First-principles data

Formula, Symmetry, System, Functional, Remark, Result
CsGeSbI₆, P312, at 3 GPa, DFT-LDA, -, lowest Γ-point phonon frequency excluding acoustic modes (imaginary reported as negative) -30.21 1/cm
CuF3, P6322, -, PBEsol+D3(BJ), -, lowest Γ-point phonon frequency excluding acoustic modes (imaginary reported as negative) 162.9 1/cm
Pb2SeTe, P4/nmm, +2.4% biaxial strain in the (001) plane, r²SCAN, doubtful, energy difference ΔE with respect to the unstrained lattice 13.51 meV atom⁻¹
1T-vanadium diselenide, -, "(0001) biaxial strain, ε = -1.6%", GGA-PBEsol, -, N(E) within ~0.2 eV of E_F 0.724 states/eV per atom; average electron speed at the Fermi level 3.073 10⁵ m/s; spin polarization P close to the Fermi level 0.28 %; largest local magnetic moment (spin contribution) 0.325 μB
HfMnRuRh, F4̄3m, -, GGA-PBEsol, without LO-TO splitting, highest optical phonon frequency at Γ 201 1/cm
Mg2Hg3Zn3S8, P3m1, -, GGA-PBEsol, -, bulk elastic modulus 64 GPa
AgSc₂AsSe₂, I4̄m2, -, optB88-vdW, -, atomic volume 28.3 A^3/atom
ScCuAg, I4mm, -, DFT-LDA, -, atomic volume 15.7 A^3/atom
Ir3Pb2Al, P4/mmm, -, GGA-PBEsol, -, bulk elastic modulus 170 GPa
ordered P₂Se₀.₅S₀.₅, P1̄, -, vdW-DF3-opt1, doubtful: it includes the strain energy of another functional's geometry, alloy formation enthalpy from the C2/m parent compounds P₂Se and P₂S -1.152 meV atom⁻¹
InAlPAs, R3m, -, PBEsol on HSE06 bands+SOC, -, "electron mobility (directional average, 300 K) 1096 cm²/Vs; mobility of electrons within the basal plane at T = 300 K 1090 cm²/Vs; 300 K electron mobility along the crystallographic c-axis 1107 cm²/Vs; isotropically averaged hole mobility (T = 300 K) 188.0 cm²/Vs; in-plane (ab) hole mobility at 300 K 234.2 cm²/Vs; hole drift mobility μ_p (∥ c, T = 300 K) 95.56 cm²/Vs"
scandium vanadate (ScVO₄), I4₁/amd, cell parameters taken from DyVO₄, r²SCAN, -, lowest Γ-point phonon frequency excluding acoustic modes (imaginary reported as negative) 17.99 1/cm
Cs₂HfCl₄Br₂, C2/m, "biaxially strained by +3% in the (100) plane, cell otherwise fixed", r²SCAN, -, "energy difference ΔE with respect to the unstrained lattice 4.747 meV atom⁻¹; average in-plane normal stress (+ tensile, − compressive) 0.674 GPa"
ordered Sr₀.₅Ca₀.₅Br, R3̄m, -, r2SCAN-L, -, atomic volume 39.4 A^3/atom
ordered LaCoSn₀.₅Si₀.₅, P4mm, -, r2SCAN+rVV10, -, N(E) within ~0.2 eV of E_F 0.572 states/eV per atom; spin polarization P close to the Fermi level -22.08 %; largest local magnetic moment (spin contribution) 1.459 μB
ordered Cd₀.₂₅Zn₀.₇₅Se₀.₇₅Te₀.₂₅, Pmm2, under uniaxial strain of +2.4% in the [010] direction, DFT-LDA, -, energy difference ΔE with respect to the unstrained lattice 3.010 meV atom⁻¹; longitudinal stress in uniaxial tension (+) or compression (−) 1.624 GPa
PtCu2In, I-4m2, -, GGA-PBEsol, -, bulk elastic modulus 166 GPa
Y₄C₂SbP, P6̄m2, -, GGA-PBEsol, -, lowest Γ-point phonon frequency excluding acoustic modes (imaginary reported as negative) 66.25 1/cm
Fe2CoSn3, Cmmm, -, SevenNet-0 (machine-learned potential), -, atomic volume 17.7 A^3/atom
Au₂SiSb, R3m, -, GGA-PBEsol, -, Debye temperature from elastic constants 135.6 K
Ga5Al3N7Sb, P3m1, -, MACE-MPA-0 (machine-learned potential), -, Hill-averaged shear modulus G_H 49.40 GPa; VRH-averaged elastic modulus E 128.1 GPa; second-order elastic constant C11 242.1 GPa; second-order elastic constant C12 88.73 GPa; second-order elastic constant C13 66.80 GPa; second-order elastic constant C33 105.4 GPa
CaIn2Ga2, P-3m1, -, SCAN, -, enthalpy of formation -0.31 eV per atom
NbVMo2, Fm-3m, -, MACE-MPA-0 (machine-learned potential), -, atomic volume 15.8 A^3/atom
BaV₂F₆, P3̄1m, -, GGA-PBEsol, not the ground state, net magnetization 0.67 μB/atom
ordered ZnS₀.₅Se₀.₅, P4̄m2, -, MACE-MPA-0+D3(BJ) (machine-learned potential), -, atomic volume 21.1 A^3/atom
RbTlCuAuI₄, C2, under uniaxial strain of +1% in the [100] direction, HSE, "doubtful: the k-points may have missed a band edge, or a crossing of bands", calculated band gap 3.77 eV
BaTlO₆I, P312, -, r²SCAN, -, calculated band gap 2.24 eV
ordered Sc₀.₂₅In₀.₃₇₅Ga₀.₃₇₅N, P3m1, -, PET-MAD-S 1.6 (machine-learned potential), -, enthalpy of formation -0.72 eV per atom
half-Heusler ZrRuTe, -, -, GGA-PBEsol, without LO-TO splitting, highest optical phonon frequency at Γ 215 1/cm
Nb₃W₃AlSn, R3, -, GGA-PBEsol, without LO-TO splitting, highest optical phonon frequency at Γ 306 1/cm
Cs2KNaOI2, Immm, -2.4% biaxial strain in the (001) plane, GGA-PBEsol, -, calculated band gap 1.72 eV
ordered Sc₀.₂₅Ga₀.₅Al₀.₂₅N, Pmm2, -, GGA-PBEsol, -, lowest Γ-point phonon frequency excluding acoustic modes (imaginary reported as negative) 137.0 1/cm; ε_∞ (isotropic average) 6.022; directionally averaged long-wavelength refractive index 2.454